First-principles data

Crystal & Symmetry & System & Theory & Remark & Result \\
\hline
Cd1 Cs2 Se8 Sn3 & P2$_{1}$2$_{1}$2$_{1}$, #19 & missing cadmium atom ($\mathrm{V_{Cd}}$), under the most favorable growth conditions for the defect & r²SCAN+rVV10 with HSE06 band edges & further charges may be stable & E$_{form}$ (E$_{F}$ at midgap) 1.04 eV \\
monoclinic hafnia & - & strontium–fluorine complex ($\mathrm{Sr_{Hf}}$–$\mathrm{F_{O}}$) & HSE06 & the host may rearrange around F_O–Sr_Hf(+1) & metastable ε(+1/0) − E$_{v}$ 1.14 eV; metastable E$_{c}$ − ε(+1/0) 4.54 eV \\